First-principles data

| compound | space group | functional | result |
|---|---|---|---|
| Ni8Cu3In4Sn4 | Amm2 | DFT (r2SCAN) | E_form -0.1 eV/atom |
| AgBiO2 | R-3m | r2SCAN+rVV10 | density 7.99 g/cm³; E_hull (compound itself excluded from the hull) 122 meV atom⁻¹; E_coh per atom 3.64 eV/atom |
| Co3IrGe3Sb6Se3 | R3 | r2SCAN+rVV10 | density 7.71 g/cm³; E_hull (compound itself excluded from the hull) 86 meV atom⁻¹; E_coh per atom 3.95 eV/atom |
| Fe11O12 | P-1 | r2SCAN+U | E_form -1.5 eV/atom |
| K5As4 | C2/m | DFT (PBEsol) | shear modulus G 12 GPa; elastic modulus (E) 30 GPa |
| Ti6C5H | C2/m | DFT (r2SCAN) | total magnetic moment per atom 0.0 Bohr magnetons per atom |
| Cs18Br19 | P2/m | r2SCAN+rVV10 | density 4.23 g/cm³; E_hull (compound itself excluded from the hull) 25 meV atom⁻¹; E_coh per atom 3.12 eV/atom |
| Gd2VO2Se2(10-17) slab | R-3m | DFT (r2SCAN) | surface energy per unit area 1.0 J m⁻² |